{"compound": "amorphous SiO2 with 4.1 OH/nm²", "system": "reaction O-H* + O-MoCl4* → (O)2MoCl3* + HCl (later ligand exchange; following O-H* + MoCl5 → O-MoCl4* + HCl; the grafted Mo is bonded to one O and one OH of the surface), 1.45 nm² slab cell", "method": "HSE06-D3(BJ)//r²SCAN+rVV10 with a CCSD(T) cluster correction", "remark": "r2SCAN+rVV10 missed its lab check on barriers; a higher saddle may lie on the way; one patch of a glass that a learned potential made", "activation barrier [eV]": 0.69, "reverse barrier (from the adsorbed products) [eV]": 0.05, "overall barrier (largest rise from any state to a later one, desorption included) [eV]": 0.84}
{"compound": "Si(110), with one F on each top Si atom", "system": "etch step (*Si)(*SiF)2SiF + HF(g) → (*SiF)2SiF2 + *SiH (HF breaking the Si-Si back bond), 1.25 nm² cell", "method": "rev-vdW-DF2//r²SCAN+rVV10", "remark": "r2SCAN+rVV10 missed its lab check on barriers", "activation barrier (from the adsorbed state) [eV]": 1.57, "transition-state energy (relative to the separated reactants) [eV]": 1.36, "reverse barrier [eV]": 2.10, "overall barrier (largest rise from any state to a later one) [eV]": 1.57}